First-principles data

With r2SCAN+rVV10, we obtain for an unsupported (112) nanosheet comprising 6 cationic layers of t-HfO2 (P42/nmc) (hkl relative to a 3.6 Å × 3.6 Å × 5.2 Å cell, unpassivated, symmetry enforced) (remark: not checked against measurements; keeps its phase only while its symmetry is held) a mean cation Bader charge in cation layer 1 (counted from the surface, mean of both faces) of 2.59 e, a mean cation Bader charge in cation layer 2 (counted from the surface, mean of both faces) of 2.67 e and a mean cation Bader charge in cation layer 3 (counted from the surface, mean of both faces) of 2.68 e.
Calculations on a free-standing (100) film of 8 cation layers cut from tetragonal (P42/nmc) ZrO2 (indexed on a 3.6 × 3.6 × 5.2 Å cell, with 1 NH3 taken up on each face per 37 Å² cell) with r2SCAN+rVV10 (remark: not checked against measurements; it may have no barrier to the lower form; sensitive to the arrangement of H; only metastable) yield a mean cation Bader charge in cation layer 1 (counted from the face with the higher vacuum level) of 2.63 e, a mean cation Bader charge in cation layer 2 (counted from the face with the higher vacuum level) of 2.67 e, a mean cation Bader charge in cation layer 3 (counted from the face with the higher vacuum level) of 2.69 e, a mean cation Bader charge in cation layer 4 (counted from the face with the higher vacuum level) of 2.69 e, a mean cation Bader charge in cation layer 5 (counted from the face with the higher vacuum level) of 2.69 e and a mean cation Bader charge in cation layer 6 (counted from the face with the higher vacuum level) of 2.68 e.
Calculations on a vacuum-separated Hf0.5Zr0.5O2 (210) slab containing 8 cation planes and constructed from the antipolar orthorhombic structure (space group Pbca) (indexing cell: 10.0 × 5.2 × 5.1 Å, cation order: alternating Hf/Zr planes, adsorbates: none) with r2SCAN+rVV10 (remark: not checked against measurements) yield a mean cation Bader charge in cation layer 1 (counted from the face with the higher vacuum level) of 2.58 e, a mean cation Bader charge in cation layer 2 (counted from the face with the higher vacuum level) of 2.66 e, a mean cation Bader charge in cation layer 3 (counted from the face with the higher vacuum level) of 2.67 e, a mean cation Bader charge in cation layer 4 (counted from the face with the higher vacuum level) of 2.67 e, a mean cation Bader charge in cation layer 5 (counted from the face with the higher vacuum level) of 2.67 e and a mean cation Bader charge in cation layer 6 (counted from the face with the higher vacuum level) of 2.67 e.
Calculations on the 8-cation-layer CeO2(110) slab (fluorite, Fm-3m) in vacuum (42 Å² surface cell, 4 HF added to each of the top and bottom faces) with r2SCAN+rVV10 (remark: not checked against measurements) yield a mean cation Bader charge in cation layer 1 (counted from the surface, mean of both faces) of 2.48 e, a mean cation Bader charge in cation layer 2 (counted from the surface, mean of both faces) of 2.41 e, a mean cation Bader charge in cation layer 3 (counted from the surface, mean of both faces) of 2.39 e and a mean cation Bader charge in cation layer 4 (counted from the surface, mean of both faces) of 2.39 e.
Calculations on a substrate-free film of 6 cation layers cut parallel to (0001) from a wurtzite-type AlN crystal (P63mc) (clean surface) with r2SCAN+rVV10 (remark: not checked against measurements; it may have no barrier to the lower form; only metastable) yield a mean cation Bader charge in cation layer 1 (counted from the polarization's positive face) of 2.10 e, a mean cation Bader charge in cation layer 2 (counted from the polarization's positive face) of 2.42 e, a mean cation Bader charge in cation layer 3 (counted from the polarization's positive face) of 2.42 e, a mean cation Bader charge in cation layer 4 (counted from the polarization's positive face) of 2.42 e, a mean cation Bader charge in cation layer 5 (counted from the polarization's positive face) of 2.42 e and a mean cation Bader charge in cation layer 6 (counted from the polarization's positive face) of 2.42 e.
Calculations on a free-standing TiO2(001) thin film (rutile, P42/mnm, 10 cation layers) (cell: 2×2, cell area: 84 Å², NH3 uptake: 2 per face per cell) with r2SCAN+rVV10 (remark: not checked against measurements) yield a mean cation Bader charge in cation layer 1 (counted from the surface, mean of both faces) of 2.24 e, a mean cation Bader charge in cation layer 2 (counted from the surface, mean of both faces) of 2.31 e, a mean cation Bader charge in cation layer 3 (counted from the surface, mean of both faces) of 2.34 e, a mean cation Bader charge in cation layer 4 (counted from the surface, mean of both faces) of 2.34 e and a mean cation Bader charge in cation layer 5 (counted from the surface, mean of both faces) of 2.35 e.
With r2SCAN+rVV10, we obtain for a freestanding (01-12)-oriented α-Ga2O3 (corundum structure, R-3c) film 6 cation layers thick (orientation given in the axes of a 5.0 × 5.0 × 13.4 Å cell, both faces clean) (remark: not checked against measurements) a mean cation Bader charge in cation layer 1 (counted from the surface, mean of both faces) of 1.92 e, a mean cation Bader charge in cation layer 2 (counted from the surface, mean of both faces) of 1.96 e and a mean cation Bader charge in cation layer 3 (counted from the surface, mean of both faces) of 1.98 e.